{"compound": "amorphous InGaZnO4 (cooled at 3 K/ps)", "system": "O atom (bonded to 2 Ga and 1 Zn; 3.94 Å from the defect) at an O vacancy (charge +2; the missing O was bonded to 1 In, 1 Ga and 2 Zn; nearest metals Zn at 2.1 Å, Zn at 2.2 Å, Ga at 2.2 Å, In at 2.3 Å and Ga at 2.9 Å)", "method": "DFT (r2SCAN)", "remark": "not checked against measurements; a learned potential made the glass; without the cell's charged background, about 0.2 eV higher per unit of positive charge; with the core hole its sign may differ", "initial-state O 1s core-level shift (CLS) from the mean O binding energy in the defect-free film [eV]": -0.35, "initial-state O 1s core-level binding energy shift relative to the same atom in the defect-free structure [eV]": 0.22}